DFT results

ωB97M-V//ωB97X-D3(BJ) run on gaseous PMePh, name: methyl(phenyl)phosphorus (remark: not checked against measurements) finished: adiabatic electron affinity = 1.22 eV
B2GP-PLYP-D3(BJ)//ωB97X-D3(BJ) run on gaseous RhCp(CO)(PMe3), name: carbonyl(cyclopentadienyl)(trimethylphosphine)rhodium (remark: not checked against measurements; the ion is at best metastable; a dipole-bound anion wouldn't show in this basis) finished: adiabatic electron affinity = -0.11 eV
ωB97M-V//ωB97X-D3(BJ) run on gaseous NiCl(thf), name: chloro(tetrahydrofuran)nickel (remark: not checked against measurements; a ground state's spin is unsure) finished: adiabatic electron affinity (the anion is in loosely held pieces) = 0.24 eV
B2GP-PLYP-D3(BJ)//ωB97X-D3(BJ) run on gaseous GeHMe2Cl, name: chlorodimethylgermane (remark: not checked against measurements; the ion is at best metastable; a dipole-bound anion wouldn't show in this basis) finished: adiabatic electron affinity = -0.26 eV